DFT results

YAg$_{2}$CuF$_{8}$ (yttrium silver copper fluoride) (space group P$\bar{1}$, No. 2) by HSE06 => largest absolute integrated magnetization in any Cu atomic sphere 0.80 μ_B, largest absolute integrated magnetization in any Ag atomic sphere 0.34 μ_B